- UBa$_2$Li$_2$S$_5$ in C2/m: r2SCAN meta-GGA electron effective mass along [010] 3.2 m_e
- In$_4$B$_6$O$_{15}$ in R3: r2SCAN meta-GGA m$_n$* parallel to the (001) plane 0.56 m_e, electron mass parallel to the c-axis 0.55 m_e
- Mo$_2$ZrO$_8$ in C2/m: r2SCAN+rVV10 effective mass of electrons at an angle of 2° to the crystallographic a axis 0.66 m_e, electron effective mass along [010] 1.0 m_e, effective electron mass at 2° to the ab-plane normal 3.5 m_e
- CsH$_2$I in Pmmn: r2SCAN+rVV10 electron mass parallel to the c-axis 0.63 m_e, a-axis electron effective mass 1.4 m_e, electron effective mass along [010] 1.6 m_e
- Mg$_2$Ge$_2$As$_3$P in C2: r2SCAN meta-GGA electron effective mass m* along a direction tilted 9° from the reciprocal axis a* 0.20 m_e, electron effective mass along [010] 0.22 m_e, electron mass 9° off the c-axis 0.23 m_e
- C$_{14}$H$_{17}$N$_3$S in P-1: r2SCAN+rVV10 electron effective mass m* along a direction tilted 25° from the reciprocal axis a* 2.0 m_e, electron mass 5° off the [111] direction 9.8 m_e, electron mass 22° off the [01−1] direction 46 m_e
- C$_{14}$H$_{10}$CdN$_6$S$_2$ in P-1: r2SCAN+rVV10 effective mass of electrons at an angle of 3° to the crystallographic a axis 1.2 m_e, electron mass 14° off the c-axis 7.4 m_e, electron effective mass m* along a direction tilted 3° from the reciprocal axis b* 30 m_e
- YSiTe$_3$ in P-31m: r2SCAN+rVV10 m$_n$* parallel to the (001) plane 0.35 m_e, electron mass parallel to the c-axis 2.4 m_e
- ScPbRbBr$_6$ in P-31c: r2SCAN+rVV10 m$_n$* parallel to the (001) plane 32 m_e
- Na2Li2OsO6 in P-31m: r2SCAN meta-GGA m$_n$* parallel to the (001) plane 1.9 m_e, electron mass parallel to the c-axis 1.7 m_e
- NpNa$_2$O$_3$ in C2/m: r2SCAN meta-GGA a-axis electron effective mass 11 m_e, electron effective mass along [010] 29 m_e
- TlCd2MnBr8 in P-1: r2SCAN+U+rVV10 electron mass 18° off the [1−11] direction 1.4 m_e, electron mass 11° off the [110] direction 6.0 m_e, electron mass 14° off the [1−1−1] direction 24 m_e
- Cs2Mg(SeO4)2·6H2O in P21/c: r2SCAN meta-GGA effective mass of electrons at an angle of 22° to the crystallographic a axis 0.61 m_e, electron effective mass along [101] 0.63 m_e, electron effective mass along [010] 0.65 m_e
- AgIrRb$_2$H$_6$ in P-3m1: r2SCAN meta-GGA m$_n$* parallel to the (001) plane 1.1 m_e, electron mass parallel to the c-axis 0.62 m_e
- TiMnS$_4$ in P2/m: r2SCAN+rVV10 electron effective mass along [010] 0.62 m_e, electron effective mass m* along a direction tilted 5° from the reciprocal axis a* 0.78 m_e, electron mass 5° off the c-axis 3.0 m_e
- Al$_5$KS$_8$ in C2/m: r2SCAN meta-GGA electron effective mass perpendicular to the ab plane 0.69 m_e, electron effective mass along [010] 0.79 m_e, a-axis electron effective mass 1.1 m_e
- PuZnKS$_3$ in Cmcm: r2SCAN+rVV10 electron mass parallel to the c-axis 2.0 m_e, a-axis electron effective mass 4.9 m_e
- LiRbN$_2$H$_4$S$_2$O$_6$ in P-1: r2SCAN meta-GGA electron mass 9° off the [111] direction 0.53 m_e, electron mass 10° off the [1−10] direction 0.55 m_e, electron mass 4° off the [10−1] direction 0.57 m_e
- RhIn$_3$K$_3$O$_8$ in R-3m: r2SCAN meta-GGA m$_n$* parallel to the (001) plane 2.1 m_e, electron mass parallel to the c-axis 5.3 m_e
- CaAg$_2$C$_2$O$_6$ in R-3: r2SCAN meta-GGA m$_n$* parallel to the (001) plane 0.46 m_e, electron mass parallel to the c-axis 1.4 m_e
- AlLiP$_4$O$_{12}$ in Pbcn: r2SCAN meta-GGA electron effective mass along [010] 0.54 m_e, a-axis electron effective mass 0.54 m_e, electron mass parallel to the c-axis 0.61 m_e
- OsHBrCl$_6$ in P1: r2SCAN+rVV10 electron mass parallel to the c-axis 1.4 m_e, electron effective mass m* along a direction tilted 20° from the reciprocal axis b* 17 m_e, effective mass of electrons at an angle of 20° to the crystallographic a axis 39 m_e
- Zn$_2$TeSe in R3m: r2SCAN+rVV10 m$_n$* parallel to the (001) plane 0.14 m_e, electron mass parallel to the c-axis 0.15 m_e
- BaRbPS$_4$ in Pnma: r2SCAN+rVV10 electron effective mass along [010] 0.56 m_e, electron mass parallel to the c-axis 0.72 m_e, a-axis electron effective mass 0.99 m_e